Computed values

Q: What does r2SCAN give for an NbOI2-type monolayer of NbOI2 (at +1% biaxial strain, relaxed from a polar start) (remark: not checked against measurements)?
A: The lattice constant along the M–O chain axis is 3.955 Å, the cell length along the halogen-bridged axis is 7.625 Å, the height difference h between the uppermost and lowermost atomic planes is 4.56 Å, the metal-metal distance alternation across the halogen bridges, long minus short is 1.290 Å, the 2D polarization (in-plane) is 162 pC/m and the cation effective charge over the full polar displacement is 9.0 e.

Task: estimate the PBEsol result for a kink in the step along [1-11] on the (110) surface of NiAl (Pm-3m) (unreconstructed, from the vicinal (10 7 -2) surface with kinks 11.6 Å apart and terraces 8.5 Å wide, the sort of kink that has 0.5 fewer Al atoms than the crystal and its terraces would have, mean over the Al atoms with 12 neighbours within 2.98 Å).
Answer: displacement Δz from the ideal bulk site along the outward normal of the vicinal surface 0.15 Å and mean bond-length relaxation (d − d_bulk)/d_bulk 0.9 %

Q: What does r2SCAN + a Boltzmann size-effect model give for Nb3B4 (#71) (monocrystalline with (010) top facet, current flow in the plane of that facet and normal to [100], zero surface specularity) (remark: not checked against measurements; its bulk resistivity comes from a calculation that missed its lab check)?
A: The ρ_film (5 nm, 295 K) is 23.6 uOhm cm, the ρ_film (10 nm, 295 K) is 17.6 uOhm cm and the ρ_film (20 nm, 295 K) is 14.3 uOhm cm.

Task: estimate the B2GP-PLYP-D3(BJ)//ωB97X-D3(BJ) result for the gas-phase dissociation BMe2(dmae) → BMe(dmae) + CH3 (dmae: 2-dimethylaminoethoxo) (remark: not checked against measurements).
Answer: bond strength (BDE, 0 K) 4.02 eV

Q: What does r2SCAN+rVV10 give for a 2-atom Re cluster on Mo(110) (lowest flat-lying form)?
A: The d_min(Re-Re) in the cluster is 2.57 Å, the shortest bond length to surface Mo is 2.38 Å, the total Bader charge of the cluster is -0.91 e, the sum of the Hirshfeld spin moments of the cluster atoms is 0.0 Bohr magnetons and the adhesion energy relative to the free cluster frozen in its supported geometry (positive = bound) is 11.36 eV.

Task: estimate the r2SCAN-D4/SMD//B3LYP-D4 result for the breaking of the Si-N bond by OH⁻(aq) in SiN_x modeled as the cluster Si(OH)3-NHSi(NH2)3 (with 3 extra explicit water molecules and 1 M etchant, via an associative route) (remark: this method missed its lab check).
Answer: relative free energy of the product complex (PC) at 25 °C, with the sum of the isolated reactants set to zero -46.6 kJ/mol

Q: What does HSE06 on r2SCAN geometries give for an O atom (of a hydroxyl; neighbours Ga at 1.96 Å (which has 5 O), Ga at 1.97 Å (6 O), Ga at 2.33 Å (5 O); H at 0.966 Å; 0.97 Å from the defect) at interstitial H (charge -1; as a hydroxyl; nearest metals Ga at 2.5 Å, Ga at 2.6 Å, Ga at 2.9 Å, Ga at 3.2 Å and Ga at 3.2 Å) in a-Ga2O3 (remark: such values missed their lab check; a learned potential made the glass; it may ionize in a larger cell; metals trap two of the electrons)?
A: The ¹⁷O C_Q is -7.05 MHz and the η (EFG) is 0.69.

Task: estimate the HSE06 on r2SCAN geometries result for the metal atom (of those within 4 Å) whose 1s level changes most at interstitial H (charge +1) in amorphous mixed oxide of indium, gallium and zinc in the atomic proportions 5:1:3 (remark: such values missed their lab check, which had only other elements; a learned potential made the glass; some sites aren't minima in HSE06; some sites include a lasting rearrangement of the glass).
Answer: mean magnitude of the ¹¹⁵In quadrupolar coupling constant C_Q over 14 sites where that atom is In 233 MHz, minimum magnitude of the ¹¹⁵In quadrupolar coupling constant C_Q over 14 In sites 81 MHz, magnitude of the ¹¹⁵In NQCC C_Q, highest of 14 In-occupied sites 379 MHz, 1σ scatter of absolute ¹¹⁵In C_Q values over 14 sites occupied by In 82 MHz, mean magnitude of the ¹¹⁵In quadrupolar coupling constant C_Q over the 9 sites coordinated by 5 O 276 MHz and mean magnitude of the ¹¹⁵In quadrupolar coupling constant C_Q over the 5 sites coordinated by 6 O 156 MHz

Task: estimate the r2SCAN+rVV10 result for the reaction Si-CH3 + H2S → Si-SH + CH4 of one molecule with one Si-CH3 bond in Si22C22O33H66 model of organosilicate glass (SiCOH) with a methyl-to-silicon ratio of 1 (chosen typical bond 1.84 Å, attacked Si first shell O at 1.62, 1.63, 1.63 Å plus C at 1.84 Å, leaving C 3×H + 1×Si inclined 111°, 111°, 111° to the bond) (remark: not checked against measurements; the glass is a bond-switching model).
Answer: energy of the pre-reaction complex relative to the gas-phase molecule and the bare glass -0.26 eV

Task: estimate the transition-state theory on r2SCAN+rVV10 with PBEsol's prefactor result for one Au adatom on the Rh(111) surface biaxially compressed by 1.5% (remark: not checked against measurements; the slab's magnetism may be an artefact; only a scale, as the barrier is under 3 kT).
Answer: adatom hop rate per path along the easy diffusion direction at 250 °C 7.2e+10 s⁻¹ and adatom hop rate per path along the easy diffusion direction at 400 °C 1.3e+11 s⁻¹

Q: What does HSE06 (relaxed in HSE06) give for hydrogen interstitial (H_i) in a-Al-Sn-Zn-O with Al:Sn:Zn = 1:2:4 (mean of the values at the individual sites) (remark: a learned potential made the glass; not checked against measurements; in r2SCAN it would probably ionise first at some sites)?
A: The Ea,min of a single metal-to-metal H hop, q = -1 is 0.73 eV.

Q: What does r2SCAN on HSE06 geometries give for Co at the Y position in cubic yttrium(III) oxide (#206) (charge -2, spin 1, on the Y site with 6 O at a mean 2.28 Å, about C1 symmetry, nucleus: Co with 3 O at 2.01 to 2.09 Å, part of the defect and with the most spin) (remark: not checked against measurements)?
A: The ⁵⁹Co nuclear quadrupole coupling constant is 68.4 MHz.

Task: estimate the harmonic transition-state theory on rev-vdW-DF2 result for the reaction Ir(EtCp)(chd)* → Ir(cyclo[C(CHCH3)CHCHCHCH])(chd)* + H* on Ir(211) precovered with 5.5 H per nm² (1.82 nm² cell, chd: 1,3-cyclohexadiene) (remark: this method missed its lab check on clean surfaces' barriers; may be too fast, as any rise to the separated fragments isn't counted).
Answer: log10 of the reactive sticking coefficient at 300 °C, neglecting site blocking by the layer 0.0

Q: What does r2SCAN give for an O atom (neighbours Zn at 1.93 Å (which has 4 O), In at 2.11 Å (6 O), In at 2.15 Å (5 O), In at 2.53 Å (4 O); 3.1 Å from the defect) at an O vacancy (charge 0; the missing O was bonded to 4 In; nearest metals In at 1.8 Å, In at 2.1 Å, In at 2.2 Å, In at 2.8 Å and In at 3.5 Å) in amorphous mixed oxide of indium, gallium and zinc in the atomic proportions 4:1:1 (remark: not checked against measurements; a learned potential made the glass; includes a lasting rearrangement of the glass; with the core hole its sign may differ)?
A: The initial-state contribution to the O 1s binding energy shift from the average over O atoms in the defect-free film is 0.36 eV and the defect-induced initial-state shift in the O 1s binding energy of the same atom is -0.57 eV.

Q: What does r2SCAN+rVV10 on rescaled rev-vdW-DF2 geometries give for rhodium replacing one aluminum atom 2.2 Å beneath the RhAl(110) surface terminated by aluminum and rhodium (remark: the same calculation in rev-vdW-DF2 missed its lab check on pure metals)?
A: The reaction energy ΔE for host + Rh(s) → Rh-substituted host + Al(s) is 3.28 eV and the impurity segregation energy, E(this site) − E(same site type 4.3 Å deep) is -0.09 eV.

Task: estimate the r2SCAN result for a Ga atom (bonded to 4 O; 3.51 Å from the defect) at interstitial H (charge +1; as a hydroxyl; nearest metals Zn at 2.4 Å, In at 2.6 Å, Zn at 2.8 Å, Ga at 3.2 Å and Ga at 3.4 Å) in amorphous mixed oxide of indium, gallium and zinc in the atomic proportions 3:2:1 (remark: not checked against measurements; a learned potential made the glass; without the cell's charged background, about 0.2 eV higher per unit of positive charge; with the core hole its sign may differ).
Answer: initial-state contribution to the Ga 1s binding energy shift from the average over Ga atoms in the defect-free film 0.43 eV and defect-induced initial-state shift in the Ga 1s binding energy of the same atom 0.01 eV